First-principles data

When Zr2TiO6 (P-3m1) is calculated with DFT-PBE, the theoretical smallest direct gap is 2.033 eV.
We ran mBJ on Al₃N₂P (Imm2, orthorhombic) and found that its theoretical band gap is 0.7 eV.